Calculated properties

| Compound | Space group | System | Theory | N(E) within ~0.4 eV of EF [states/eV per atom] |
|---|---|---|---|---|
| γ-Nb4N3 | I4/mmm | calcium substituting for niobium (5-fold site), 1/20 substitution | r²SCAN | 0.399 |
| Cu1 Ga1 Mg3 Pd1 Y3 | P-6 | - | r2SCAN+SOC | 0.676 |
| Cu2 Fe2 La3 Si4 | Immm | neutral iron-site vacancy, 33 atoms per supercell | HSE | 0.502 |
| C1 N6 Ta5 W2 | P3m1 | oxygen substituting for nitrogen (site 3 of 6), O doping level: 16.7% | GGA-PBEsol | 0.322 |
| B2 V3 | P4/mbm | germanium substituting for vanadium (12-fold site), 1/18 substitution | GGA-PBEsol | 0.406 |
| Cu1 In2 | I4_1/acd | - | DFT-LDA | 0.311 |
| platinum ditelluride (PtTe2) | P-3m1 | tin substituting for tellurium, Sn doping level: 2.78% | r2SCAN+SOC | 0.353 |
| Co6 Nb1 W1 | P-6m2 | - | GGA-PBEsol | 0.919 |
| Sc4 Y1 | I4/mmm | neutral yttrium antisite on the scandium site (next to 12 Sc), 25 atoms per supercell | r²SCAN | 1.753 |
| Se4 Sn1 W1 | P2/m | - | HLE17 | 0.476 |
| Co1 Pd1 V6 | Pm-3 | - | MS-B86bl | 1.200 |
| Cu1 Mg1 Rh1 Sn1 | F-43m | indium substituting for tin, In doping level: 7.69% | r²SCAN | 0.396 |